Q: What does DFT (r2SCAN) give for a single C atom inserted into amorphous WSi2 (in one cell, at the highest saddle of the easiest endless path, with nearby atoms W 1.95, W 1.97, W 2.24, W 2.38 Å away, without zero-point energy) (remark: not checked against measurements; for H in metallic glasses such barriers are mostly above the measured ones; a learned potential made the glass)?
A: The activation energy of permeation (per atom, from diamond) is 2.57 eV and the Ea for diffusion is 1.92 eV.

Task: estimate the PBEsol on rescaled r²SCAN geometries result for a single F atom inserted into amorphous Ti42Si8N50 (in one cell, at the highest saddle of the easiest endless path, with nearby atoms Ti 2.01, Ti 2.03, Ti 2.07, N 2.30, Ti 2.49 Å away, without zero-point energy) (remark: not checked against measurements; for H in metallic glasses such barriers are mostly above the measured ones; a learned potential made the glass).
Answer: overall activation barrier per atom for permeation from F2 in the gas phase -1.88 eV